{"formula": "dehydrated surface of amorphous SiO2 bearing strained, exposed Si centers and 1.4 free OH groups per square nanometer", "case": "reaction [C6H5N]H* + HfCl4 → [C6H5N]HfCl3* + HCl at a full inhibitor layer of aniline (bound by aniline → C6H6N* + H*; 1.4 per nm²), lateral cell area: 1.45 nm²", "xc": "optB88-vdW//r2SCAN+rVV10", "remark": "not checked against measurements; from a constrained structure, not a true saddle; one patch of a glass that a learned potential made; the slab has a lower form", "TS energy relative to separated reactants [eV]": 0.27, "activation energy from the adsorbed state [eV]": 1.45}
{"formula": "amorphous InGaZnO4 (cooled at 3 K/ps)", "case": "O atom (bonded to 2 In and 1 Zn; to 2 In, 1 Ga and 1 Zn without the defect; 2.65 Å from the defect) at an O vacancy (charge 0; the missing O was bonded to 2 In, 1 Ga and 1 Zn; nearest metals Zn at 1.5 Å, In at 1.9 Å, Ga at 2.1 Å, In at 3.0 Å and Ga at 3.6 Å)", "xc": "r2SCAN meta-GGA", "remark": "such values missed their lab check; a learned potential made the glass; includes a lasting rearrangement of the glass; the sign means little, as η is near 1", "¹⁷O C_Q [MHz]": 2.94, "asymmetry parameter of the nuclear quadrupole interaction": 0.95}
{"formula": "the reaction CH3CH2CH2* → CH3CH2CH* + H* on Al/Sc-terminated Al3Sc(111)", "xc": "RPBE//rev-vdW-DF2", "Ea from the adsorbed reactant [eV]": 1.06}
{"formula": "wurtzite GaN", "sg": "P63mc", "case": "As on N's site, neutral, 1e20 defects/cm³", "xc": "HSE06 (partly with r2SCAN force constants) + T-matrix and Boltzmann transport", "remark": "the same calculation in r2SCAN missed its lab check", "avg. phonon-defect scattering rate (ΔIFC only, f = 1 THz) [ns⁻¹]": 0.032, "avg. phonon-defect scattering rate (ΔIFC only, f = 1.5 THz) [ns⁻¹]": 0.18, "avg. phonon-defect scattering rate (ΔIFC only, f = 2 THz) [ns⁻¹]": 0.67, "avg. phonon-defect scattering rate (ΔIFC only, f = 3 THz) [ns⁻¹]": 6.4, "avg. phonon-defect scattering rate (ΔIFC only, f = 4 THz) [ns⁻¹]": 67, "avg. phonon-defect scattering rate (ΔIFC only, f = 6 THz) [ns⁻¹]": 50}